Simulation summary

HfTi2Ta2N5 (R-3m) | DFT-r2SCAN (remark: doubtful) | near-Fermi-level density of states (DOS, window half-width ≈ 0.2 eV): 0.361 states/eV per atom
SnInMgSb (P4mm) | DFT-HSE06 (remark: doubtful) | near-Fermi-level density of states (DOS, window half-width ≈ 0.2 eV): 0.410 states/eV per atom | ⟨vF⟩: 9.513 10⁵ m/s
ZnLaSi (P-6m2) | DFT-PBEsol | near-Fermi-level density of states (DOS, window half-width ≈ 0.2 eV): 0.890 states/eV per atom | ⟨vF⟩: 2.851 10⁵ m/s | G_Hill: 60.96 GPa | Young's modulus (Voigt–Reuss–Hill average): 146.3 GPa | stiffness matrix element C11: 176.3 GPa | stiffness matrix element C12: 43.73 GPa
SnCu6 (R-3m), biaxially strained by +2.25% in the (10-10) plane | AM05 | near-Fermi-level density of states (DOS, window half-width ≈ 0.2 eV): 0.299 states/eV per atom
SrYZn2Ga2 (P-3m1) | DFT-r2SCAN | near-Fermi-level density of states (DOS, window half-width ≈ 0.2 eV): 0.363 states/eV per atom
MoB4 (Immm) | DFT-PBEsol | near-Fermi-level density of states (DOS, window half-width ≈ 0.2 eV): 0.080 states/eV per atom | G_Hill: 252.8 GPa | Young's modulus (Voigt–Reuss–Hill average): 588.3 GPa | Hill-averaged Poisson ratio: 0.164 | longitudinal acoustic velocity (polycrystalline average): 10.68 km/s | transverse acoustic velocity vT in polycrystalline form: 6.769 km/s
Bi2O2Te (I4/mmm), biaxially strained by +1.6% in the (100) plane | DFT-r2SCAN | near-Fermi-level density of states (DOS, window half-width ≈ 0.2 eV): 0.036 states/eV per atom | strain energy: 3.879 meV/atom | mean in-plane stress (negative in compression): 2.006 GPa
Cu6AgNi (P2/m), 2.5 GPa | DFT-HSE06 | near-Fermi-level density of states (DOS, window half-width ≈ 0.2 eV): 0.236 states/eV per atom
LaPtAlO6 (P312) | DFT-r2SCAN | near-Fermi-level density of states (DOS, window half-width ≈ 0.2 eV): 0.894 states/eV per atom
In2Mo2C (P63/mmc) | AM05 | near-Fermi-level density of states (DOS, window half-width ≈ 0.2 eV): 0.527 states/eV per atom
Ti2CN (C2/m), uniaxial strain ∥ [100]: -1.5% | DFT-r2SCAN | near-Fermi-level density of states (DOS, window half-width ≈ 0.2 eV): 0.305 states/eV per atom | strain energy: 3.548 meV/atom | uniaxial stress σ (positive in tension): -7.528 GPa
Ga4P3N (Pm-3m) | DFT (LDA) (remark: doubtful) | near-Fermi-level density of states (DOS, window half-width ≈ 0.2 eV): 0.439 states/eV per atom